DFT results

the gas-phase reaction LaCp2(SMe) → LaCp2 + SMe was studied in ωB97M-V//PBE0-D3(BJ) in PySCF (remark: not checked against measurements), where its bond dissociation energy at 298 K (as an enthalpy) equals 361.0 kJ/mol.

the gas-phase reaction GeH2(NCMe) → GeH2 + MeCN (NCMe: acetonitrile) was studied in CCSD(T)//PBE0-D3(BJ) (remark: not checked against measurements), where its bond dissociation energy at 298 K (as an enthalpy) equals 60.4 kJ/mol.

the gas-phase reaction BF3(OMe2) → BF3 + Me2O was studied in PBE0-D3(BJ) (remark: this method missed its lab check), where its bond dissociation energy at 298 K (as an enthalpy) equals 53.8 kJ/mol and its entropy of reaction, ΔS_rxn (T = 298 K, P = 1 bar) equals 155 J/(mol K).

Within PBE0-D3(BJ), the gas-phase reaction TiH(NMe2)3 → TiH(NMe2)2 + NMe2 (remark: not checked against measurements) is found to have a bond dissociation energy at 298 K (as an enthalpy) of 326.4 kJ/mol and an entropy of reaction, ΔS_rxn (T = 298 K, P = 1 bar) of 202 J/(mol K).

the gas-phase reaction ZnMe(SiH3) → ZnMe + SiH3 was studied in ωB97M(2)//PBE0-D3(BJ), where its bond dissociation energy at 298 K (as an enthalpy) equals 293.3 kJ/mol.

the gas-phase reaction Zr(NMe2)4(C2H4) → Zr(NMe2)4 + C2H4 was studied in r²SCAN-D4//PBE0-D3(BJ) (remark: not checked against measurements; a ligand is only loosely held), where its bond dissociation energy at 298 K (as an enthalpy) equals 11.5 kJ/mol.

Within r²SCAN-D4//PBE0-D3(BJ), the gas-phase reaction TeHBr → TeH + Br (remark: spin-orbit coupling is treated only roughly) is found to have a bond dissociation energy at 298 K (as an enthalpy) of 203.1 kJ/mol.

the gas-phase reaction ZnHCl → ZnCl + H was studied in ωB97M(2)//PBE0-D3(BJ), where its bond dissociation energy at 298 K (as an enthalpy) equals 335.8 kJ/mol.

the gas-phase reaction La(OiPr)3 → La(OiPr)2 + OiPr was studied in ωB97M-V//PBE0-D3(BJ) (remark: not checked against measurements), where its bond dissociation energy at 298 K (as an enthalpy) equals 458.1 kJ/mol, its ΔG (298 K, 1 bar) equals 406 kJ/mol, its ΔG (500 K, 1 bar) equals 368 kJ/mol and its ΔG (700 K, 1 bar) equals 329 kJ/mol.

Within r²SCAN-D4//PBE0-D3(BJ), the gas-phase reaction GeF2(OH)2 → GeF2(OH) + OH (remark: not checked against measurements) is found to have a bond dissociation energy at 298 K (as an enthalpy) of 415.3 kJ/mol.

the gas-phase reaction MoMe6 → MoMe5 + Me was studied in CCSD(T)//PBE0-D3(BJ), where its bond dissociation energy at 298 K (as an enthalpy) equals 113.7 kJ/mol.

the gas-phase reaction Ti(NMe2)3(acac) → Ti(NMe2)2(acac) + NMe2 (acac: acetylacetonato) was studied in PBE0-D3(BJ) (remark: not checked against measurements), where its bond dissociation energy at 298 K (as an enthalpy) equals 225.3 kJ/mol and its entropy of reaction, ΔS_rxn (T = 298 K, P = 1 bar) equals 192 J/(mol K).